DD-PBE0 on HSE06 geometries gives the nitrogen interstitial in gallium monoarsenide (charge 0, spin 1/2, about C2v symmetry, nucleus: As with 4 Ga at 2.47 to 2.56 Å, 3.88 Å from the atom with the most spin, mean of 2 alike) (remark: the isotropic part lacks core polarization) an isotropic hyperfine coupling to arsenic-75 of 34.7 MHz and a b(⁷⁵As) (anisotropic hf term, A∥ = a + 2b) of 1.68 MHz. r2SCAN on r2SCAN+rVV10 geometries predicts that a Cl atom (bonded to Ti, and to Rh of the surface; one of 2 alike) of intact adsorbed TiCl4 on bare Rh(111) (coverage 1.01 per nm²) has a Bader charge on Cl in the ground state of -0.56 e, a final-state Bader charge of Cl, including the core-hole charge of -0.02 e and a screening electrons gained by the adsorbate with the core hole (Bader count, which overstates charge transfer) of 0.62. PBEsol on HSE06 geometries predicts that a defect pair of a boron dopant on a silicon site and a magnesium dopant on a silicon site in α-quartz silicon(IV) oxide (space group P3221, No. 154) (charge 0, spin 1/2, about C1 symmetry, nucleus: Si with 4 O at 1.57 to 1.66 Å, 4.27 Å from the atom with the most spin) has a N↑ − N↓ in the atom's Voronoi cell of 0.000 electrons. As measured, Pt2Si (I4/mmm) has a work function of 5.6 eV. rev-vdW-DF2 gives the (103) surface of Pt2Si (space group I4/mmm) (outer planes as cut: Pt/Pt/Si/Pt at depths of 0.0/0.9/1.3/1.8 Å, axes: 4.0 × 4.0 × 6.0 Å) (remark: not checked against measurements) an E_vac − EF of 5.51 eV. r2SCAN+rVV10 predicts that the reaction Si-O + H2O → Si-OH + H-O of one molecule with one Si-O bond in Si30B8O72 model of borosilicate glass with four B for every 15 Si (at one 1.62 Å bond picked for a low transition state, with the attacked Si bonded to 4 O, and the leaving O to 2 Si at an angle of 149° to the bond, in the product) (remark: the glass is a bond-switching model) has a distance of the departing oxygen atom from the attacked silicon atom of 2.97 Å, a distance of the molecule's oxygen atom from the attacked silicon atom of 1.61 Å, a distance between the attacking molecule's oxygen and the transferring hydrogen of 3.27 Å and a distance between the leaving O and the transferred H of 0.97 Å. r2SCAN ΔSCF on HSE06 geometries gives a Zr atom (bonded to 6 O at 2.01 to 2.53 Å; 2.0 Å from the defect's centre; 3.7 Å into the orthorhombic Hf0.5Zr0.5O2 from the interface) at an O vacancy (charge 0; 3.0 Å into the orthorhombic Hf0.5Zr0.5O2 from the interface) in a stack of o-Hf0.5Zr0.5O2(100) on a-SiO2 (remark: atoms' shifts narrowly missed their lab check; one small model of the interface; the alloy is an ordered stand-in) a core-level Zr 3d binding-energy shift (relative to the mean line inside the orthorhombic Hf0.5Zr0.5O2 without the defect) of -1.28 eV. HSE06 gives wurtzite AlN with Mg on 8.33% of the cation sites and Ti on 8.33% of the cation sites (stress-free, one quasi-random Al40Mg4Ti4N48 cell) (remark: this method missed its lab check) a computed band-gap energy (counting any defect levels) of 3.30 eV. PBEsol gives wurtzite-structure ZnO containing 4.17 at.% lithium and 4.17 at.% boron relative to total cations (stress-free, one quasi-random Zn44Li2B2O48 cell, single domain) (remark: the same calculation in r2SCAN+rVV10 missed its lab check) a d33 piezoelectric coefficient of 10.9 pm/V, a d31 piezoelectric coefficient of -5.5 pm/V, a d15 piezoelectric coefficient of -12.7 pm/V and a clamped-film piezoelectric coefficient d33,f along c of 5.57 pm/V. r²SCAN gives the argon interstitial in titanium(III) nitride (space group Fm-3m, No. 225) (another low site, Ar takes a site of N and pushes that atom out, Ar next to 4 N and 6 Ti, host N displaced off the lattice sites, 0.55 Å from the nearest ideal N site) a QTAIM atomic charge q(Ar) of -0.22 e and a V_Bader(Ar) of 12.8 Å3. HSE06 predicts that an arsenic dopant on a titanium site in lead zirconate titanate 50/50 (space group R3m, No. 160) has a d_min(As–O), q = +1 of 1.82 Å, a distance of the As atom from the lattice site, charge +1 of 0.12 Å, a d_min(As–O), q = -1 of 1.81 Å and a distance of the As atom from the lattice site, charge -1 of 0.38 Å. PBEsol (partly with r2SCAN force constants) + T-matrix and Boltzmann transport gives a vacancy on O's site in m-zirconium(IV) oxide (threefold O site, charge +2, no free-carrier scattering, 1e20 defects/cm³, averaged over directions) (remark: the same calculation in r2SCAN missed its lab check on dopants that give free carriers; the defect's scattering is probably a little low; the host's anharmonic force constants fit less well than usual; a lower structure may have been missed; this charge state may not be the stable one) a relative lowering of the 300 K lattice thermal conductivity of 15 % and an added lattice thermal resistivity Δ(1/κL) at 300 K of 17 m K/kW. PBE0-D3(BJ) on r2SCAN+rVV10 geometries predicts that one CO molecule in amorphous silicon oxycarbide with 9% C and no H (modelled as Si42C10O64) (at one cell's bottleneck, in a ring of 10 Si, 1 C and 9 O atoms, centred 2.35 Å from the nearest atom of the undisturbed glass, closest contact C to O 2.55 Å) (remark: not checked against measurements; the glass is a bond-switching model; for the intact gas, which may also react with the glass) has a permeation barrier (highest point on the lowest-barrier path through the glass, relative to the free gas) of 0.49 eV and an energy barrier for diffusion along the easiest path through the glass (highest point minus lowest-energy site) of 0.84 eV.